| compound | symmetry | method | remark | formation enthalpy [eV atom⁻¹] |
|---|---|---|---|---|
| Ni₂PtRu₆ | #164 | hybrid DFT (HSE06) | - | 0.19 |
| ordered Ir₂Si₀.₅Ge₀.₅ | #31 | r²SCAN+rVV10 | - | -0.29 |
| In₂SbSe | #166 | hybrid DFT (HSE06) | doubtful: it includes the strain energy of another functional's geometry | -0.24 |
| CoLiPbZr | #93 | BEEF-vdW | doubtful: it includes the strain energy of another functional's geometry | -0.06 |
| Al2BN2P | P3m1 | BLYP | doubtful: it includes the strain energy of another functional's geometry | -0.75 |
| GaLa | #221 | DFT (r2SCAN) | - | -0.63 |
| Bi₂Hf₆Zn | #189 | AM05 | doubtful: it includes the strain energy of another functional's geometry | -0.22 |
| TiPd6Ge6 | P6/mmm | hybrid DFT (HSE06) | doubtful: it includes the strain energy of another functional's geometry | -0.44 |
| S₂Se₂Te₃Zn₇ | #160 | PET-OMat-S+D3(BJ) (machine-learned potential) | - | -0.55 |
| OsSeTe | #10 | hybrid DFT (HSE06) | doubtful: it includes the strain energy of another functional's geometry | -0.23 |
| NiSn₈ | #189 | hybrid DFT (HSE06) | - | 0.07 |
| Rb2KAu3Bi2 | R-3m | PET-OMat-S (machine-learned potential) | - | -0.36 |
| F₆MoSr | #166 | MS-B86bl | doubtful: it includes the strain energy of another functional's geometry | -2.79 |
| Al₂FeOSn₄ | #164 | GAM | doubtful | 0.06 |
| CaCl₆Cr | #148 | DFT-LDA | - | -1.75 |
| F₈TaTl | #38 | PET-MAD-S 1.6 (machine-learned potential) | - | -2.85 |